First-principles data

formula  system  theory  remark  result
reaction of [B(OH)3] with C2H4O2 in water to give [B(C2H3O2)(OH)2] and H2O  ligand, in any protonation state: acetate  ωB97M-V/SMD//B3LYP-D4 with 12 explicit outer waters plus a DLPNO-CCSD(T) correction found without them  not checked against measurements, and ωB97M-V/SMD's mean absolute error on binding constants is 1.8 log units  log K at 25 °C -4.6
HfF4 on a (2×1)-O overlayer at threefold hollows on Mo(110), θ_O = 1/2 ML  coverage 0.89 per nm², intact  rev-vdW-DF2  -  d_min(Hf_ads-O_surf) 2.27 Å
gaseous MoCl4(OEt)⁻  triplet, anion of: tetrachloro(ethoxo)molybdenum  ωB97X-D3(BJ)  -  distance from the Mo centre to the nearest ligand Cl atom 2.293 Å; longest centre–ligand distance r_max(Mo–Cl) 2.416 Å; Mo–O distance 1.847 Å; smallest Cl–Mo–Cl bond angle 88 degrees; θ_max(Cl–Mo–Cl) 178 degrees; narrowest Cl–Mo–O angle 91 degrees
a rearranged form of amorphous SiO2 with OH, after adsorbing 0.7 HCl per nm²  1.45 nm² cell  HSE06//r²SCAN+rVV10  one patch of a glass that a learned potential made  vacuum potential energy step change from the unmodified surface, relative to the deep-slab potential 0.28 eV
4H-CSi  W interstitial, 4H polytype, neutral, averaged over directions  HSE06 (partly with r²SCAN force constants) + T-matrix and Boltzmann transport  the same calculation in r2SCAN missed its lab check; from a small supercell, whose images affect the defect strongly  threshold defect concentration (10% decrease in lattice thermal conductivity κ_lat, 300 K) 7.2e+17 cm⁻³; threshold defect concentration (50% decrease in lattice thermal conductivity κ_lat, 300 K) 1.5e+19 cm⁻³
P42/nmc tetragonal HfO2, Mg on 6.25% of cation sites, compensating O vacancies on 3.12% of O sites  clamped to the polar phase's (001) plane at +2% biaxial strain, in its own lowest orientation, one quasi-random Hf30Mg2O62 cell  r²SCAN+rVV10  the tetragonal cell is distorted, and is tetragonal only on average  mean Born charge of magnesium 2.26 e; mean Born charge of hafnium 5.12 e; mean Born charge of oxygen -2.55 e
wurtzite AlN with Be on 18.8% of the cation sites and compensating vacancies on 6.25% of the N sites  stress-free, one quasi-random Al39Be9N45 cell, single domain  r²SCAN+rVV10  -  clamped-ion piezoelectric stress constant e33 -0.34 C/m2; e33 − e33^(0), with e33^(0) the clamped-ion term 1.72 C/m2; clamped-ion elastic constant C33 431 GPa
PH3(ads) on clean Rh(111)  coverage 1.01 per nm², intact  vdW-DF2  the same calculation in r2SCAN+rVV10 missed its lab check; at best metastable, as a reacted form is lower in r2SCAN+rVV10  binding energy to the surface (negative if bound) -1.24 eV
polar orthorhombic (Pca21) HfO2 with Be on 3.12% of the cation sites and compensating vacancies on 1.56% of the O sites  stress-free, one quasi-random Hf31BeO63 cell, single domain, axis 1 the long one and 3 along the polarization as counted from fluorite  DFT-LDA  not checked against measurements  piezoelectric strain constant d33 -3.6 pm/V; piezoelectric strain constant d31 -1.0 pm/V; piezoelectric strain constant d32 -2.1 pm/V; piezoelectric strain constant d15 -0.8 pm/V; piezoelectric strain constant d24 7.3 pm/V; thin-film piezoelectric coefficient d33,f along c, substrate-clamped -4.68 pm/V
Si-alloyed polar Pca2₁ ZrO2 with Si on 6.25% of cation sites  (111) film at +1% biaxial strain, one quasi-random Zr30Si2O64 cell  r²SCAN+rVV10  not checked against measurements; the polar phase is strongly distorted  lattice parameter a 5.297 Å; lattice constant b 5.080 Å; c lattice parameter 5.067 Å
amorphous multicomponent oxide with In, Ga and Zn cations in a mole ratio of 5:1:6  O atom (bonded to 3 In and 1 Zn; 2.94 Å from the defect) at interstitial H (charge -1; as a hydroxyl; nearest metals Zn at 2.4 Å, Zn at 2.5 Å, In at 2.7 Å, Zn at 2.9 Å and Zn at 3.3 Å)  r2SCAN meta-GGA  such values missed their lab check; a learned potential made the glass; it may ionize in a larger cell; metals trap two of the electrons, and in HSE06 such forms are almost never as stable as charge +1  NQCC C_Q for ¹⁷O -2.39 MHz; EFG tensor asymmetry 0.77
O-deficient site (V_O) with added N close to the a-Al2O3/a-InGa3Zn2O8 interface  2.6 Å into the amorphous InGa3Zn2O8 from interface 1  HSE06 hybrid DFT  one site in one model; includes a wider rearrangement of the stack; this method missed its lab check  (+2/+1) charge transition level above the a-InGa3Zn2O8 VBM 1.22 eV